Calculated properties

gaseous SiMe(SH), name: methyl(sulfanyl)silicon / ωB97X-D3(BJ) / zero-point energy 1.264 eV / lowest harmonic wavenumber 71 cm-1 / highest harmonic wavenumber 3150 cm-1
amorphous InGaZnO₄ (a-InGaZnO₄), O atom (bonded to 1 Ga and 2 Zn; to 1 Ga and 3 Zn without the defect; 3.01 Å from the defect) at interstitial H (charge +1; as a hydroxyl; nearest metals Ga at 2.3 Å, Zn at 2.4 Å, Zn at 2.6 Å, In at 2.8 Å and In at 2.8 Å) / HSE06 on r²SCAN geometries (remark: such values missed their lab check; a learned potential made the glass; includes a lasting rearrangement of the glass) / quadrupole coupling C_Q of ¹⁷O 5.48 MHz
single gas-phase pair of neutral Ni and Xe atoms, head-on impact, CM-frame energies, lowest electronic state obtained / scalar-relativistic PBE0 (remark: not checked against measurements) / distance of closest approach (at 1 eV) 2.125 Å / distance of closest approach (at 3 eV) 1.861 Å / distance of closest approach (at 10 eV) 1.603 Å / distance of closest approach (at 30 eV) 1.361 Å / distance of closest approach (at 100 eV) 1.095 Å / distance of closest approach (at 300 eV) 0.870 Å
elementary step cyclo[CH₂CH₂CH₂CH₂CH₂]* → cyclo[CH₂CH₂CH₂CH₂CH]* + H* on the Ru(0001) surface / RPBE//rev-vdW-DF2 (remark: not checked against measurements) / reaction energy (each species adsorbed separately) 0.31 eV
gas-phase dissociative electron attachment e⁻ + BCl(NMe2)2 → BCl(NMe2)⁻ + NMe2 / r²SCAN-D4//ωB97X-D3(BJ) (remark: not checked against measurements) / thermochemical threshold energy at 0 K 4.01 eV
amorphous HfO₂ with 6.7 F/nm², reaction HfI3* + F* → Hf vacancy + HfFI3(g) at a top Hf atom (originally bonded to 5 F and 1 O), 1.19 nm² slab cell / ωB97M-V//r²SCAN+rVV10 (remark: not checked against measurements; a state may be metastable; one patch of a glass that a learned potential made; the surface is metastable, as it has a lower form) / desorption energy of the etch product 4.38 eV
*NH₃ + *O → *NH₂ + *OH on Rh(111) / harmonic transition-state theory on RPBE//rev-vdW-DF2 (remark: a lower minimum lies just before the saddle) / log10 of the forward rate constant in s⁻¹ (200 °C, per site at unit coverages) 1.9 / log10 of the forward rate constant in s⁻¹ (300 °C, per site at unit coverages) 3.7 / log10 of the forward rate constant in s⁻¹ (400 °C, per site at unit coverages) 5.0
V_O near the a-HfO₂/a-In₂O₃ interface, 0.5 Å into the amorphous In2O3 from interface 2, total charge 0, reaction: the O vacancy + H2 → 2 H on its cations / RPBE (remark: one path at one site in one model; not checked against measurements) / reverse barrier 0.25 eV
Cu(111) (clean surface), Si atom (bonded to 2 N and 2 C) of intact adsorbed SiMe2(NMe2)2, adsorption density 1.14 nm⁻² / PBEsol ΔSCF on r²SCAN+rVV10 geometries (remark: its lab check passed, but had no case like this; the hole is probably overscreened in this small cell) / core-level Si 2p3/2 binding energy (from the Fermi level, calibrated to one measured line) 101.66 eV
4H-carborundum [P6₃mc, no. 186], Pt dopant on a Si site (Pt(Si)), Si(h) site, total magnetization 3 μ_B (q = -1) and 2 μ_B (q = -2) / HSE (remark: from an extrapolated curve; such barriers missed their lab check, and real ones can be far lower) / classical capture barrier from the configuration-coordinate curves (electron capture at charge -1) 0.05 eV
gas-phase reaction TiH(OEt)3 → Ti(OEt)2 + EtOH / transition-state theory on r²SCAN-D4//PBE0-D3(BJ) (remark: not checked against measurements; the saddle lies below the separated products; the program warned about an electronic state; the products need a change of spin) / log10 of the high-pressure rate constant in s⁻¹ (200 °C) -13.9 / log10 of the high-pressure rate constant in s⁻¹ (300 °C) -9.0 / log10 of the high-pressure rate constant in s⁻¹ (400 °C) -5.7
freestanding Hf₀.₅Zr₀.₅O₂ membrane with (110) faces and 8 cation layers, derived from the monoclinic P21/c polymorph, Hf/Zr alternating plane by plane, after adsorption of 2 H₂O per side per 38 Å² cell / r²SCAN+rVV10 (remark: not checked against measurements) / mean bond length of O bound to 3 cations (at the surface) 2.10 Å / mean Bader charge of O bound to 3 cations (at the surface) -1.31 e / mean bond length of OH bound to 1 cation (at the surface) 2.08 Å / mean Bader charge of OH bound to 1 cation (at the surface) -0.70 e / mean bond length of OH bound to 2 cations (at the surface) 2.19 Å / mean Bader charge of OH bound to 2 cations (at the surface) -0.70 e
decomposition of surface-bound SiH₂Cl₂ to surface-bound SiH₂Cl and chlorine adatom on Ir(111) / harmonic transition-state theory on optB88-vdW//rev-vdW-DF2 (remark: the same calculation in rev-vdW-DF2 missed its lab check on barriers; it probably has a faster way to split; only an estimate, as no saddle converged; a reactant or product has no intact minimum) / log10 of the backward rate constant in s⁻¹ (300 °C, per site at unit coverages) 1.6
Ta- and N-doped o-ZrO₂ (Pca2₁), Ta on 12.5% of cation sites and N on 6.25% of anion sites, fully relaxed, single Zr₂₈Ta₄O₆₀N₄ SQS / HSE / mean static permittivity (at fixed strain) 26.1 / static permittivity along the long axis a (at fixed strain) 21.7 / static permittivity along b (at fixed strain) 27.4 / static permittivity along the polar axis c (at fixed strain) 29.3
amorphous mixed oxide of indium, gallium and zinc in the atomic proportions 10:1:1, O atom (bonded to 3 In; to 3 In and 1 Zn without the defect; 2.15 Å from the defect) at an O vacancy holding one H (charge -1; as H on metal; the missing O was bonded to 3 In and 1 Zn; nearest metals In at 1.7 Å, In at 2.0 Å, In at 2.3 Å, In at 3.5 Å and In at 3.9 Å) / HSE06 on r²SCAN geometries (remark: such values missed their lab check; a learned potential made the glass; it may ionize in a larger cell; metals trap two of the electrons, and in HSE06 such forms are almost never as stable as charge +1) / quadrupole coupling C_Q of ¹⁷O 4.95 MHz
gas-phase ion-pair formation e⁻ + Mo(NtBu)2Cl → Mo(NtBu)Cl⁻ + NtBu⁺ (rearranged) + e⁻ / r²SCAN-D4//ωB97X-D3(BJ) (remark: not checked against measurements) / thermochemical threshold energy at 0 K 9.42 eV
amorphous mixed oxide of indium, gallium and zinc in the atomic proportions 3:1:2, In atom (bonded to 5 O; to 6 O without the defect; 3.68 Å from the defect) at interstitial H (charge -1; as a hydroxyl; nearest metals Zn at 2.3 Å, Zn at 2.5 Å, In at 2.6 Å, In at 2.6 Å and In at 2.9 Å) / HSE06 on r²SCAN geometries (remark: such values missed their lab check, which had only other elements; a learned potential made the glass; it may ionize in a larger cell; metals trap two of the electrons, and in HSE06 such forms are almost never as stable as charge +1) / quadrupole coupling C_Q of ¹¹⁵In 203 MHz
gas-phase reaction Cr(C2Me2)(CO)5 → Cr(C2Me2)(CO)4 + CO, C2Me2: 2-butyne / PBE0-D3(BJ) / Cr-C distance to the leaving ligand in the reactant 1.886 Å / total Wiberg-Mayer bond order to the leaving ligand 0.79 / relaxed force constant of the bond that breaks 232 N/m / Bader charge on the leaving ligand in the reactant -0.23 e / electronic dissociation energy to unrelaxed fragments 185 kJ/mol
F-doped amorphous In-Ga-O (one F_O, In:Ga = 2:1), nearest neighbors of the original O atom: Ga (1.85 Å), In (2.17 Å), In (2.18 Å), Ga (2.23 Å) / HISS (remark: a learned potential made the glass; not checked against measurements; one site in one model) / reaction energy of filling the O vacancy (negative if favourable) (from ½F2, charge 0 when empty and +1 when filled, Fermi level at the conduction band minimum) -4.52 eV / reaction energy of filling the O vacancy (negative if favourable) (from ½F2, charge +2 when empty and +1 when filled, Fermi level at the conduction band minimum) -4.61 eV
Zr(NEtMe)4 adsorbed on Si0.5Ge0.5(100)-(2×1), with one H on each dimer atom, coverage 0.41 × 10¹⁴ cm⁻², molecular state / RPBE-D3//r²SCAN+rVV10 (remark: not checked against measurements; one random arrangement of the alloy) / adsorption energy (negative if bound) -0.69 eV
Mn at the coincidence-lattice interface between Rh(111) and Si-terminated 3C-SiC(111), A = 0.75 nm² per solute, coincidence lattice of 4:3 surface meshes, azimuthal rotation 30°, SiC strained by 0.7% and 0.7% / GGA-PBEsol (remark: the same calculation in r2SCAN missed its lab check; an idealized interface, with no sites tried inside the SiC; the conductor would break within itself first; includes a transfer of charge that parted faces wouldn't have) / Rice-Wang change in the work of separation per solute atom (negative if embrittling) (solute on the SiC fracture surface) 0.71 eV
nickel incorporated on the aluminum sublattice at the 35.4° asymmetric Σ27 boundary joining the (1 4̄ 1) and (1̄1 4̄ 5) faces of two CsCl-type NiAl grains, lowest-energy configuration found, 7.66 antisites/nm² / r²SCAN + Landauer transport (remark: this method missed its lab check on pure metals' clean boundaries; may depend on the cell's size) / specific resistance 0.941 fΩ m² / mean electron reflection probability (incident from the (1 -4 1) grain) 48.3 % / mean electron reflection probability (incident from the (-11 -4 5) grain) 49.5 % / Landauer conductance per area 0.5194 ×10¹⁵ S/m²
amorphous SiO₂ with 4.1 OH/nm², inhibitor layer of imidazole (bound by imidazole → imidazole*), in-plane cell area 1.45 nm² / rev-vdW-DF2//r²SCAN+rVV10 (remark: r2SCAN+rVV10 missed its lab check on layers' densities and losses; one patch of a glass that a learned potential made; the slab has a lower form; this layer may not form) / reaction energy per added molecule (from 4.1 to 4.8 per nm²) -0.73 eV / reaction energy per added molecule (from 4.8 to 5.5 per nm²) 0.20 eV
SiH2Cl2 adsorbed on bare AlN(10-10), coverage 1.08 per nm², intact / r²SCAN+rVV10 (remark: at best metastable, as a reacted form is lower in r2SCAN+rVV10) / shortest bond from adsorbate Cl to surface Al 2.60 Å / largest change in Si-Cl bond length on adsorption 0.037 Å / largest change in Si-H bond length on adsorption -0.013 Å